DFT results

Within WC, Au1 O2 Sr1 (C2/m, no. 12) is found to have an electron band mass of 0.45 m_e.

Within r²SCAN, InGaS3 (P61) is found to have an electron band mass of 0.25 m_e.

Within HISS, ordered TaPtAl0.5In0.5 (P-4m2, no. 115) (remark: doubtful) is found to have an electron band mass of 0.47 m_e.

ordered HfGe0.5Si0.5O4 (I-4, no. 82) (+1.5% biaxial strain in the (001) plane, other dimensions held) was studied in r²SCAN, where its electron band mass equals 1.38 m_e.

Within TASK, F6 Na1 Rh1 Sr1 (P312, no. 149) (remark: doubtful) is found to have an electron band mass of 6.18 m_e.

Within PBEsol, Mg4 O7 Zn3 (R-3m, no. 166) is found to have an electron band mass of 0.31 m_e.

KBe2BO3H2 (R32) (on the lattice of KBe2BO3F2) was studied in PBEsol, where its electron band mass equals 0.74 m_e.

K1 La1 O6 Sn2 (I-42m, no. 121) (+1% biaxial strain in the (001) plane) was studied in r²SCAN, where its electron band mass equals 0.33 m_e.